Calculations on WIr2Ga (P4/mmm) with PET-OMat-S (machine-learned potential) yield a c44 of 105.2 GPa, a Poisson's ratio from the Hill-averaged bulk and shear moduli of 0.303, a longitudinal wave velocity of the polycrystalline aggregate of 4.760 km s⁻¹, a polycrystalline transverse sound velocity of 2.528 km s⁻¹ and a Debye temperature from elastic constants of 343.1 K. Calculations on rhombohedral CdTe6Zn5 (R3m, #160) with PET-OMat-S+D3(BJ) (machine-learned potential) yield a c44 of 15.98 GPa, a Poisson's ratio from the Hill-averaged bulk and shear moduli of 0.325, a longitudinal wave velocity of the polycrystalline aggregate of 3.561 km s⁻¹, a polycrystalline transverse sound velocity of 1.812 km s⁻¹ and a Debye temperature from elastic constants of 196.3 K. With LDA, we obtain for tetragonal Au2Sn (I4/mmm, #139) a density of states N(E) averaged over approximately E_F ± 0.2 eV of 0.258 states/eV per atom and an average Fermi velocity of 11.44 10⁵ m/s. With EAM (force field), we obtain for TaAu6Al (P4/mmm) (on the lattice of TaPt6Al) a lowest zone-center optical phonon frequency (negative if imaginary) of 72.83 cm-1. With PBEsol, we obtain for monoclinic Be3CdTe4 (Cm, #8) a hole effective mass (harmonic mean over directions) of 0.355 m_0, a polycrystalline shear modulus in the Voigt-Reuss-Hill approximation of 28.19 GPa, a Hill Young's modulus E_H of 71.94 GPa, a largest normal-mode wavenumber at the simulation cell's Brillouin-zone center of 484.6 cm-1, an energy relative to the composition-weighted average of CdTe and BeTe in their P63mc forms of 63.58 meV per atom and a Poisson's ratio from the Hill-averaged bulk and shear moduli of 0.276. With r2SCAN, we obtain for monoclinic Ge4Si2W3 (C2, #5) a ρ of 11.45 g/cc, a mean nearest-neighbour distance of 2.607 Å, a unit-cell parameter a of 4.732 Å, a lattice parameter b of 8.187 Å, a c-axis lattice parameter of 6.726 Å and a conventional unit cell angle β of 90.27 degrees. With r2SCAN, we obtain for defect chalcopyrite In2Se4Zn a lowest zone-center optical phonon frequency (negative if imaginary) of 67.44 cm-1, an orientation-averaged phonon thermal conductivity at 300 K of 5.040 W/m·K, a lattice contribution to the thermal conductivity normal to the c axis at 300 K of 4.698 W/m·K, a κ_L along the c axis at 300 K of 5.723 W/m·K and a lattice thermal conductivity (κ_xx + κ_yy + κ_zz)/3 at 300 K with one isotope per element of 5.121 W/m·K. With PBEsol, we obtain for MgPdO3 (R-3) an isotropically averaged refractive index n(λ → ∞) of 2.686. With r2SCAN, we obtain for orthorhombic ordered Mg0.8Cd0.2S0.2Se0.8 (Imm2, #44) a unit-cell parameter a of 4.194 Å, a lattice parameter b of 20.91 Å, a c-axis lattice parameter of 5.918 Å, a ρ of 3.567 g/cc and a mean nearest-neighbour distance of 2.531 Å. With B3LYP+SOC, we obtain for tetragonal ordered Mg0.5Hg0.5Se (P-4m2, #115) a cell volume per atom of 28.9 Å3/atom. With PBEsol, we obtain for tetragonal ordered Cs0.5Rb0.5LiTe (P4mm, #99) an ε(0) of 8.7. With PBEsol, we obtain for cubic Ag2LiSi (Fm-3m, #225) a lowest zone-center optical phonon frequency (negative if imaginary) of 105.0 cm-1. With PBEsol, we obtain for orthorhombic As2BaSrZn (Cmc2_1, #36) a bulk modulus B_0 of 44 GPa. Calculations on Mg2Hg4Se5Te (P3m1) with r2SCAN yield a ΔH_f of -0.61 eV/atom. With PET-MAD-S 1.6+D3(BJ) (machine-learned potential), we obtain for tetragonal Br4Si (I-42m, #121) a lowest zone-center optical phonon frequency (negative if imaginary) of 41.48 cm-1. Experiment gives SSeZr (P-3m1) a band gap of 1.46 eV (single crystal, n-type, approximate). With HSE12s, we obtain for trigonal SSeZr (P3m1, #156) (+1% biaxial strain in the (0001) plane) a calculated E_gap of 1.42 eV. With r2SCAN+D4, we obtain for CsAuS (Cmcm) a calculated minimum direct band gap of 2.368 eV. With r2SCAN+D3(BJ)-ATM, we obtain for tetragonal CuLaOTe (P4/nmm, #129) (on the lattice of AcCuOTe) an ε_∞ (isotropic average) of 7.963 and an isotropically averaged refractive index n(λ → ∞) of 2.822. With PBEsol, we obtain for cubic CMgTi3 (Pm-3m, #221) a Poisson's ratio from the Hill-averaged bulk and shear moduli of 0.203, a longitudinal wave velocity of the polycrystalline aggregate of 8.389 km s⁻¹, a polycrystalline transverse sound velocity of 5.119 km s⁻¹ and a Debye temperature from elastic constants of 682.5 K. With optB86b-vdW, we obtain for tetragonal Nb2ScZn (P4/mmm, #123) (remark: doubtful) an average Fermi velocity of 2.533 10⁵ m/s. With LDA, we obtain for monoclinic C3GeSi3Sn5 (Cm, #8) (-1% biaxial strain in the (010) plane) a cell volume per atom of 19.2 Å3/atom. With PET-OMat-S (machine-learned potential), we obtain for cubic Al8NiPt3 (Pm-3m, #221) a lowest zone-center optical phonon frequency (negative if imaginary) of 94.81 cm-1. With HSE06, we obtain for monoclinic Cl4KRb2Tl (P2/m, #10) a ΔH_f of -1.83 eV/atom. Calculations on hexagonal IrRh (P-6m2, #187) with PET-OMAD-S (machine-learned potential) yield a cell volume per atom of 13.8 Å3/atom. Calculations on beta-O3W (Pbcn, #60) (at 9 GPa) with PBEsol (remark: without LO-TO splitting) yield a highest-frequency Γ mode without LO–TO splitting of 1074 cm-1. With LDA, we obtain for cubic Mn2RuSn (F-43m, #216) a density of states N(E) averaged over approximately E_F ± 0.2 eV of 1.537 states/eV per atom, an average Fermi velocity of 1.449 10⁵ m/s, a degree of spin polarisation around E_F of -28.51 % and a highest spin moment of any atom of 3.151 μ_B. Calculations on tetragonal B3N4Sb (P-4m2, #115) with PET-OMat-S (machine-learned potential) yield a cell volume per atom of 8.2 Å3/atom. With PET-OMAD-S (machine-learned potential), we obtain for cubic Mg4O8SiTi (F-43m, #216) a polycrystalline shear modulus in the Voigt-Reuss-Hill approximation of 96.34 GPa, a Hill Young's modulus E_H of 242.1 GPa, a largest normal-mode wavenumber at the simulation cell's Brillouin-zone center of 808.0 cm-1, an energy relative to the composition-weighted average of Mg2SiO4 and Mg2TiO4 in their Fd-3m forms of 10.85 meV per atom, a Poisson's ratio from the Hill-averaged bulk and shear moduli of 0.257 and a longitudinal wave velocity of the polycrystalline aggregate of 9.079 km s⁻¹. Calculations on tetragonal ordered Mg0.4Cd0.2Zn0.4Te (I-4m2, #119) with PBEsol yield a lowest zone-center optical phonon frequency (negative if imaginary) of 32.76 cm-1, an ε_∞ (isotropic average) of 7.457 and an isotropically averaged refractive index n(λ → ∞) of 2.731. With LDA, we obtain for tetragonal NNb2Zr (P4/nmm, #129) (remark: doubtful: the average over energy may be far from the value at the Fermi level itself, and can even change the other way) a density of states N(E) averaged over approximately E_F ± 0.2 eV of 0.746 states/eV per atom. In experiments on Al3Co (phase not stated), the formation enthalpy is -36.4 kcal/mol (298 K). Calculations on orthorhombic Al3Co (Cmcm, #63) with SevenNet-0 (machine-learned potential) yield a ΔH_f of -0.31 eV/atom. With PBEsol, we obtain for orthorhombic AlAsGaN (P222_1, #17) (-2% biaxial strain in the (010) plane) a λ_ep of 0.335 and an electron mean free path at 300 K of 7.685 nm.